Computed values

| Compound | Space group | Case | Functional | Result |
|---|---|---|---|---|
| HgIn2GeAs4 | I-42m | (103) surface | r2SCAN+rVV10 | surface energy σ 0.7 J/m^2 |
| Ga3AgP2Se2 | P-4m2 | - | DFT-HSE06 | HSE06 hole complexity factor 1.1; smallest principal hole effective mass (HSE06) 0.68 m_e; largest eigenvalue of the HSE06 hole effective mass tensor 0.99 m_e; min[E_VB1(k) − E_VB2(k)] for the top two valence bands near the VBM (HSE06) 0.05 eV; assured valence-band Fermi surface complexity factor Nv*K* from HSE06 1.1; assured HSE06 hole DOS effective mass 0.80 m_e |
| Sb2P3Te9 | P2_1/c | - | r2SCAN+rVV10 | shear modulus G 12 GPa; E 29 GPa |
| W2Ag3Na3O6F6 | R-3 | - | DFT-HSE06 | computed band-gap energy 4.0 eV |